DFT results

compound, space group, system, lab value, method, calculated band gap E_g [eV]
monoclinic Hg3S2Se, C2, under biaxial strain of +1% in the (001) plane, -, PBE+D3(BJ), 1.02
polar orthorhombic HfO2, Pca21, -, "HfO2 (phase not stated): band gap 5.6 eV (approximate, gate dielectric)", GLLB-SC, 7.45
orthorhombic Sn2AuSb2, Aea2, under biaxial strain of -2% in the (001) plane, -, PBE, 0.00
rhombohedral Ga8P3NAs4, R3m, -, -, HSE06, 0.00
cubic perovskite SnRbI3, -, -, -, GW (G0W0@PBE), 0.84
In2GaAl3P6, Cm, on the lattice of In2GaAl3As6, -, HSE06@PBE, 1.52
willemite-II Si3N4, -, under biaxial strain of +2% in the (001) plane, unstrained Si3N4 (amorphous): band gap 5.0 eV (stoichiometric), HSE06@PBE, 5.34
GaAl5Sb6, Cm, -, -, optB88-vdW, 0.90
GeS2, P42/nmc, -, GeS2 (phase not stated): band gap 3.4 eV, GW (G0W0@PBE), 2.24
cubic TaPb2ScO6, -, -, -, PBEsol, 2.50
trigonal W3Ti2NbN6, P3m1, 5 GPa, -, PBE, 0.00
ScH2F, P4/mmm, -, -, HSE06, 3.76